With PBEsol on HSE06 geometries, we obtain for iron on the silicon site in α-quartz SiO2 (P3221, no. 154) (charge -2, spin 2, about C2 symmetry, nucleus: Si with 4 O at 1.55 to 1.65 Å, 3.14 Å from the atom with the most spin, mean of 2 alike) (remark: the isotropic part lacks core polarization) an A_iso(²⁹Si) of -6.15 MHz and an axial component b of the ²⁹Si hyperfine tensor (A∥ = a + 2b) of -0.45 MHz.
Calculations on the gallium–xenon neutral-atom pair in isolation (most stable electronic state found, E = 0 for the dissociated atoms) with scalar-relativistic Hartree-Fock (remark: not checked against measurements) yield an interatomic potential energy U(r) at r = 1.3 Å of 60.14 eV, an interatomic potential energy U(r) at r = 1.4 Å of 42.53 eV, an interatomic potential energy U(r) at r = 1.5 Å of 30.37 eV, an interatomic potential energy U(r) at r = 1.6 Å of 21.85 eV, an interatomic potential energy U(r) at r = 1.8 Å of 11.56 eV and an interatomic potential energy U(r) at r = 2 Å of 6.308 eV.
With LAK + defect scattering theory, we obtain for substitutional bismuth in Cu (Fm-3m, no. 225) a dρ_0/dc (c → 0) of 4.90 μΩ cm per at.%.
With DFT-r2SCAN, we obtain for a Ti atom (bonded to 2 O at 1.88 to 2.03 Å and 5 N at 2.11 to 2.56 Å; bonded to the added O; 0.4 Å outside the electrode's outer plane) at interstitial O (1.7 Å into the monoclinic HfO2(010) from the electrode's outer plane) in a stack of TiN(001)/monoclinic HfO2(010)/TiN(001) capacitor with excess oxygen (3.7 atoms/nm²) (remark: one small model of the interface; includes a wider rearrangement of the stack) a Bader charge on Ti in the ground state of 2.12 e.
With DD-PBE0, we obtain for O-site vacancy in amorphous quaternary In–Ga–Zn–O, In:Ga:Zn = 1:4:1 (site average, E_F at the conduction-band edge, referenced to ½O2) (remark: a learned potential made the glass; not checked against measurements) a charged-state formation energy (q = +2) of 5.09 eV.
With PBEsol (partly with r²SCAN force constants) + T-matrix and Boltzmann transport, we obtain for sodium on the aluminum site in alpha-Al2O3 (-2 charge state, 1 × 10²⁰ defects per cm³, excluding phonon scattering by free carriers) (remark: the same calculation in r2SCAN missed its lab check on dopants that give free carriers) a mean rate of pure mass-difference scattering of phonons by defects at 2 THz of 0.0018 ns⁻¹, a mean rate of pure mass-difference scattering of phonons by defects at 3 THz of 0.0095 ns⁻¹, a mean rate of pure mass-difference scattering of phonons by defects at 4 THz of 0.033 ns⁻¹, a mean rate of pure mass-difference scattering of phonons by defects at 6 THz of 0.26 ns⁻¹, a mean rate of pure mass-difference scattering of phonons by defects at 8 THz of 1.5 ns⁻¹ and a mean rate of pure mass-difference scattering of phonons by defects at 12 THz of 2.8 ns⁻¹.
With DFT-r2SCAN, we obtain for a Zn atom (bonded to 4 O; 3.94 Å from the defect) at interstitial H (charge -1; as H on metal; nearest metals Zn at 1.6 Å, Zn at 1.7 Å, Zn at 2.2 Å, Zn at 2.8 Å and Zn at 3.2 Å) in amorphous Ga-Zn oxide (Ga:Zn = 1:5) (remark: not checked against measurements; a learned potential made the glass; usually not the lowest form at this charge; includes a lasting rearrangement of the glass; without the cell's charged background, about 0.2 eV higher per unit of positive charge; with the core hole its sign may differ) a Zn 1s BE shift (initial state only) vs. mean Zn BE of the defect-free film of 0.16 eV and a Zn 1s BE shift (initial state only, same atom, defective minus pristine) of 0.04 eV.
With DFT-HSE06, we obtain for substitutional strontium in diamond-cubic Ge (remark: an unsure finite-size correction; not converged with the cell's size; spin-orbit coupling matters here, and is left out; a charge may not be stable; this method missed its lab check) a charge-state transition level (-1/0) referenced to the VBM of 0.23 eV, a charge-state transition level (-1/0) under the CBM of 0.53 eV, a charge-state transition level (-2/-1) referenced to the VBM of 0.35 eV and a charge-state transition level (-2/-1) under the CBM of 0.41 eV.
Calculations on an O atom (neighbours Zn at 1.89 Å (which has 4 O), Zn at 1.92 Å (4 O), Zn at 1.94 Å (4 O); 2.44 Å from the defect) at interstitial H (charge -1; as H on metal; nearest metals Zn at 1.7 Å, Zn at 1.8 Å, Zn at 2.4 Å, Zn at 2.6 Å and Zn at 2.6 Å) in amorphous 1:1:4 indium-gallium-zinc oxide with LAK ΔSCF on r²SCAN geometries (remark: not checked against measurements; a learned potential made the glass; usually not the lowest form at this charge; without the cell's charged background, about 0.2 eV higher per unit of positive charge) yield a ΔBE(O 1s) relative to the O mean in the defect-free film of -0.73 eV.
Calculations on polar orthorhombic (Pca21) ZrO2 with Ge on 6.25% of the cation sites (in-plane lattice fixed to the polar phase's (001) plane at +2% biaxial strain, most stable orientation of this phase, one Zr30Ge2O64 special quasirandom structure) with DFT-r2SCAN (remark: not checked against measurements) yield a shortest pseudocubic lattice parameter of 5.000 angstrom, a pseudocubic lattice parameter b_pc, with a_pc ≤ b_pc ≤ c_pc of 5.154 angstrom and a length of the longest pseudocubic cell edge of 5.425 angstrom.
With DFT-HSE06, we obtain for copper on the hafnium site in ordered Hf0.5Zr0.5O2 (Pc, no. 7) (polar orthorhombic phase, Hf and Zr in alternate (001) planes, charge +2, spin 3/2, about C1 symmetry, nucleus: Hf with 7 O at 2.04 to 2.21 Å, 3.64 Å from the atom with the most spin) (remark: a lower, rearranged state exists) a net unpaired spin inside the atomic Voronoi polyhedron of -0.019 electrons, a s-orbital spin population in the atom's PAW sphere of -0.001 electrons, an atomic p spin population ρ_p (PAW sphere) of -0.001 electrons and a N_d↑ − N_d↓ in the atom's PAW sphere of -0.019 electrons.
Calculations on the C primary knock-on atom (PKA) in SiC (F-43m, no. 216) (struck atom bonded to 4 Si, 18.8 eV transferred, single event, 184 atoms per cell, 0 K, initial momentum ~3° off [100] and 52° off the direction to a bonded atom, C lying 4.3 Å downrange at a lateral offset of 0.2 Å) with r²SCAN molecular dynamics yield a number of surviving C vacancies of 1, a number of surviving Si vacancies of 0.00, a final N_int + N_off-site + N_antisite of 2, a N_repl (same-species replacements) of 0.00 and a distance between the initial and final positions of the primary knock-on atom (PKA) of 3.5 angstrom.
With DFT-r2SCAN, we obtain for one Tl interstitial in carbon-doped oxide (SiCOH) with one in four bridges being CH2 (q = +1, ensemble mean over amorphous models, lowest-energy site in each) (remark: the glass is a bond-switching model) a QTAIM charge of Tl of 0.87 e and a total spin moment of the cell of 0 μ_B.
Calculations on InPdSr (Pnma, no. 62) (r2SCAN-optimized geometry with lattice parameters b < a < c) with DFT-PBEsol yield a v_F (Fermi-surface average) of 5.55 ×10⁵ m/s.
With CCSD(T)//ωB97X-D3(BJ), we obtain for I⁺ fragment ion production via e⁻ + InF2I → InF2 + I⁺ + 2e⁻ in the gas phase (remark: not checked against measurements) a 0 K thermochemical threshold energy of 12.85 eV.
Calculations on an O atom (bonded to 2 In and 1 Zn at 2.03 to 2.21 Å) in amorphous 4:2:3 indium-gallium-zinc oxide (melt-quench model no. 6, without defects) with LAK on r²SCAN geometries (remark: such values missed their lab check; a learned potential made the glass) yield a ¹⁷O quadrupolar coupling constant C_Q of -3.31 MHz.